Calculated properties

We ran r²SCAN on an O atom (bonded to 2 In and 1 Zn; to 2 In and 2 Zn without the defect; 3.03 Å from the defect) at an O vacancy holding one H (charge -1; as H on metal; the missing O was bonded to 1 In, 1 Ga and 2 Zn; nearest metals Zn at 1.8 Å, In at 2.0 Å, Ga at 2.2 Å, Zn at 2.3 Å and In at 3.4 Å) in amorphous InGaZnO4 (cooled at 270 K/ps) (remark: not checked against measurements; a learned potential made the glass; it may ionize in a larger cell; metals trap two of the electrons, and in HSE06 such forms are almost never as stable as charge +1; includes a lasting rearrangement of the glass; without the cell's charged background, about 0.2 eV higher per unit of positive charge; with the core hole its sign may differ) and found that its initial-state ΔBE(O 1s) vs. the O mean in the defect-free film is -0.93 eV and its initial-state chemical shift of the O 1s XPS binding energy from the same atom's defect-free value is -0.55 eV.